Calculated properties

When a surface Co atom (bonded to 9 Co, and to 2 C of the adsorbate; 0.3 Å above the adsorbate-free surface's top heavy atom) beside the adsorbed product of the step W(CO)5* → W(CO)4* + CO* (earlier: W(CO)6 dissociates at its bond to CO) on bare (0001)-oriented cobalt surface (adsorbed at an areal density of 1.19/nm²) is calculated with r2SCAN+rVV10 (remark: the product may have lower forms), the min. Co-Co bond distance is 2.45 Å, the d_max(Co–Co) is 2.60 Å, the minimum substrate–adsorbate bond length d(Co–C) is 1.80 Å and the longest Co–C(ads) bond length is 1.85 Å.